Q: What does RPBE give for monoclinic Pd₇Se₂(012) [P2₁/c, #14]?
A: The ΔE_ads(OH) at the RPBE level is 0.81 eV.

Q: What does RPBE give for trigonal Mg₃BeGa₅ [P321, #150] (slab: large)?
A: The ΔE_ads(OH) at the RPBE level is -1.59 eV.

Q: What does RPBE give for rhombohedral Sc₂ZnSbI(0001) [R3̄m, #166] (slab: large)?
A: The ΔE_ads(OH) at the RPBE level is -0.22 eV, the ΔE_ads(OOH) at the RPBE level is 3.89 eV and the E_ads(OH) − E_ads(OOH) (RPBE) is -4.1 eV.